DFT results

GW (G0W0@HSE06) gives NaP3O8 in C2/m (-3% uniaxial strain along [001], other dimensions held) a theoretical smallest direct gap of 8.946 eV.
optB86b-vdW gives carbon disulfide in P4$_{2}$/mnm, tetragonal a mean atomic volume of 26.0 A^3/atom.
r²SCAN predicts that CsKSb3 in Fmmm (remark: doubtful: the gap is so narrow that the bands may be crossed or inverted) has a theoretical smallest direct gap of 0.206 eV.
HSE predicts that Ga$_{3}$Al$_{2}$P$_{2}$Sb$_{3}$ in I$\bar{4}$m2, tetragonal has a lattice constant a of 4.154 Å, a cell length c of 29.35 Å, a calculated density of 4.527 g/cm³, an average nearest-neighbor distance ⟨d$_{NN}$⟩ of 2.508 Å, a shortest bond length from Al to its first coordination sphere of 2.434 Å and a longest Al bond length in the first coordination shell of 2.624 Å.
HSE predicts that AgTlCoCl$_{4}$ in I$\bar{4}$, tetragonal (120° spin-spiral state) has a largest single-site spin moment (m$_{max}$) of 2.617 μB and an energy relative to the state initialized with parallel spins of 0.304 meV per Co atom.
r²SCAN gives Ba$_{3}$CaSn$_{2}$O$_{8}$ in P$\bar{3}$m1, trigonal a ΔH$_{f}$ of -2.53 eV atom⁻¹.
rev-vdW-DF2 gives silver cyanide in R3m, rhombohedral ((11$\bar{2}$0) in-plane biaxial strain of +1%, no out-of-plane cell relaxation) a theoretical smallest direct gap of 3.579 eV.
r²SCAN predicts that Pt$_{2}$Ge$_{3}$Se$_{5}$ in R$\bar{3}$m, rhombohedral (external pressure of 12 GPa) (remark: doubtful) has a N(E) within ~0.2 eV of E$_{F}$ of 0.366 states/eV per atom.
mBEEF predicts that chromium diphosphide in P6$_{3}$/mmc, hexagonal has a harmonic average of the effective mass of holes over crystal directions of 0.692 m_0.
MACE-MPA-0 (machine-learned potential) predicts that Hg$_{2}$Cd$_{3}$Se$_{4}$Te in Imm2, orthorhombic (biaxially strained by +1% in the (100) plane) has a mean atomic volume of 32.2 A^3/atom.
DD-RSH-CAM predicts that C$_{6}$H$_{4}$S$_{4}$ in P2$_{1}$/c, monoclinic (external pressure of 6 GPa) has a theoretical bandgap energy of 2.09 eV.
SevenNet-0 (machine-learned potential) predicts that MoAu$_{3}$ in I4/mmm, tetragonal (remark: without LO-TO splitting) has an ω$_{max}$(Γ) of 129 cm^-1.
HSE predicts that RuCoCuAl in P4mm (+3% shear strain between [001] and [110]) (remark: doubtful: the cells may be in different spin or electronic states, so their differences needn't come from the stated change) has a total magnetic moment per atom of 0.64 μB/atom.
r²SCAN gives CsHAs$_{2}$MoO$_{9}$ in P2$_{1}$/c, monoclinic (remark: doubtful: two programs disagree under PBEsol) an average electron effective mass of 3.12 m_0.
GGA-PBEsol predicts that CaMn$_{2}$P$_{2}$ in I4/mmm, tetragonal (opposite spins on successive (110) layers) has a mean atomic volume of 14.3 A^3/atom.
MS-PBEl gives CuMg3O4 in R-3m (on the lattice of CdMg3O4) a total magnetic moment per atom of 0.12 μB/atom.